Calculated properties

| Compound | Case | Method | Remark | Bloch character of the unfolded band at the Fermi energy [%] | Se-projected weight of the band at EF [%] | Replaced-atom character of the undoped band at the Fermi surface [%] |
|---|---|---|---|---|---|---|
| GaSb (space group F-43m) doped with 5.5×10²⁰ cm⁻³ Se occupying 3.12% of the Sb sublattice | periodic array of neutral dopants, at the undoped r2SCAN+rVV10 lattice, no spin-orbit coupling | TASK on r2SCAN geometries | not checked against measurements | 57 | 5.8 | 1.6 |